Compound	Space group	Functional	Remark	B0 [GPa]
TlZnCl3	C2/m	PET-MAD-S 1.6 (machine-learned potential)	-	15
Ir3RuO8	Immm	r²SCAN	-	296
Sr4Zn	I4/mmm, #139	PET-OMat-S (machine-learned potential)	-	14
La2Ni3Si2	C2/m, #12	PET-OMat-S (machine-learned potential)	-	97
Nb6TeS	Pm-3	PBEsol	-	179
MgCuP	P-62m, #189	PBEsol	-	104
Y6In5Ga	Cmmm, #65	PBEsol	-	65
Ta2MnFe7Cd2	Pm, #6	MACE-MPA-0 (machine-learned potential)	-	181
TiNb2Ru3	P-3m1, #164	PET-OMAD-S (machine-learned potential)	-	230
Ba6MgPbO2	Fm-3m	HSE06	-	32
Ga4Al2PSb2As3	P1, #1	PET-OMat-S (machine-learned potential)	-	56
Ta2WGe3Si3	C2, #5	PET-MAD-S 1.6 (machine-learned potential)	-	162
Ca2Sc2AlSe6	C2/m, #12	r²SCAN	-	51
Ca6Si2SO	C2/m, #12	r²SCAN	-	51
RuPdP	F-43m, #216	PBEsol	-	236
AuAlS2	R-3m, #166	PET-OMat-S+D3(BJ) (machine-learned potential)	-	88
Mg3La2YAg3	Amm2, #38	PET-OMat-S (machine-learned potential)	-	48
LaPdGeP	P4/nmm, #129	PBEsol	-	89
BaCaAg2As2	P-3m1, #164	vdW-DF2	-	42
Hg3STe2	Cmc2_1, #36	PBEsol	-	47
Ti3NbCo4Si4	Pm, #6	MACE-MPA-0 (machine-learned potential)	-	143
La4NP2Sb	Cmcm	MACE-MPA-0 (machine-learned potential)	-	59
SnSi5N8	F-43m, #216	PET-OMAD-S+D3(BJ) (machine-learned potential)	-	278
InB2P2As	P3m1	PBEsol	-	94
Co6Fe3AlIn2	Immm	r²SCAN	-	170
Ag5F3Br2	C2/m, #12	SevenNet-l3i5 (machine-learned potential)	doubtful: it relaxed to a cell whose proportions differ from the given one's by over 8%	47
CaEuGeAs2	Cm, #8	MACE-MPA-0 (machine-learned potential)	-	46
HfTi3Ni4Ga2Bi2	C2, #5	SevenNet-l3i5 (machine-learned potential)	-	113
TiV4Pt5	P4/mmm, #123	PBEsol	-	260
CuAgIn4Sb2Se4	C222, #21	PET-MAD-S 1.6 (machine-learned potential)	-	48
Fe5Pt4Pd	P4/mmm, #123	EAM (force field)	-	204
Ta8Au	I4/mmm	EAM (force field)	-	177